First-principles data

Crystal & Symmetry & System & Theory & Remark & Result \\
\hline
hexagonal ZnTe (zinc telluride) & #181 & applied [0001]–[1-100] shear of +4.5% & PET-OMAD-S (machine-learned potential) & - & elastic strain energy 4.802 meV atom⁻¹; shear stress 1.339 GPa \\
zinc-blende indium mononitride & - & under uniaxial strain of -1.2% in the [111] direction & r2SCAN & - & elastic strain energy 1.563 meV atom⁻¹; applied uniaxial stress (σ > 0 for tension) -2.494 GPa \\
rhombohedral SnS$_{2}$ (stannic sulfide) & #166 & under uniaxial strain of +1.5% in the [1-100] direction & r2SCAN+D3(BJ) & - & elastic strain energy 1.934 meV atom⁻¹; applied uniaxial stress (σ > 0 for tension) 1.787 GPa \\
orthorhombic lanthanum scandium oxide & - & (001)-plane biaxial strain: +1.6%, cell clamped out of plane & PBEsol & - & elastic strain energy 7.354 meV atom⁻¹; direction-averaged in-plane stress σ$_{ip}$ (positive for tension) 5.438 GPa \\
hexagonal intermetallic LaPtSn & #187 & -2.4% (11-20) biaxial strain & PBEsol & doubtful & elastic strain energy 8.806 meV atom⁻¹ \\
cubic Au$_{3}$NbTe$_{4}$ (gold niobium telluride) & #215 & -1% (110) biaxial strain & r2SCAN & - & elastic strain energy 1.183 meV atom⁻¹; direction-averaged in-plane stress σ$_{ip}$ (positive for tension) -0.615 GPa \\
Al2Se5 & C2/m & -3% uniaxial strain along [010], other dimensions held & r2SCAN+D3(BJ) & - & elastic strain energy 7.395 meV atom⁻¹; applied uniaxial stress (σ > 0 for tension) -3.275 GPa \\
Ti3Pt & Pm-3n & +2% biaxial strain in the (111) plane & PET-OMAD-S (machine-learned potential) & - & elastic strain energy 10.05 meV atom⁻¹; direction-averaged in-plane stress σ$_{ip}$ (positive for tension) 5.226 GPa \\
rhombohedral AlN (aluminium nitride) & #160 & uniaxial strain ∥ [0001]: +1.6%, transverse dimensions constant & PBEsol & - & elastic strain energy 3.330 meV atom⁻¹; applied uniaxial stress (σ > 0 for tension) 6.503 GPa \\
trigonal BaCa$_{2}$Br$_{6}$ (barium calcium bromide) & #162 & uniaxial strain ∥ [0001]: +2.4%, transverse dimensions constant & PET-OMat-S (machine-learned potential) & - & elastic strain energy 1.453 meV atom⁻¹; applied uniaxial stress (σ > 0 for tension) 0.505 GPa \\
tetragonal Mg$_{2}$CdZn$_{2}$S$_{5}$ (magnesium cadmium zinc sulfide) & #119 & +3% (001) biaxial strain & PET-MAD-S 1.6+D3(BJ) (machine-learned potential) & - & elastic strain energy 7.401 meV atom⁻¹; direction-averaged in-plane stress σ$_{ip}$ (positive for tension) 1.772 GPa \\
orthorhombic Cu$_{2}$ZnSiS$_{4}$ (CZSiS) & #31 & under uniaxial strain of +1.5% in the [001] direction & r2SCAN & - & elastic strain energy 1.866 meV atom⁻¹; applied uniaxial stress (σ > 0 for tension) 2.229 GPa \\
brownmillerite-type In$_{2}$Sr$_{2}$O$_{5}$ & - & under uniaxial strain of +0.8% in the [100] direction & SG4 & - & elastic strain energy 0.233 meV atom⁻¹; applied uniaxial stress (σ > 0 for tension) 0.807 GPa \\
Sc6WO12 & R-3 & +1.8% shear strain between [1-100] and [0001] & SevenNet-0 (machine-learned potential) & - & elastic strain energy 0.965 meV atom⁻¹; shear stress 1.468 GPa \\
rhombohedral GaBAs$_{2}$ & #160 & +0.5% (10-10) biaxial strain & PET-OMat-S (machine-learned potential) & - & elastic strain energy 0.513 meV atom⁻¹; direction-averaged in-plane stress σ$_{ip}$ (positive for tension) 0.909 GPa \\
monoclinic Hg$_{3}$Cd$_{2}$STe$_{4}$ & #8 & uniaxial strain ∥ [010]: -2.4%, transverse dimensions constant & LDA & - & elastic strain energy 4.318 meV atom⁻¹; applied uniaxial stress (σ > 0 for tension) -1.842 GPa \\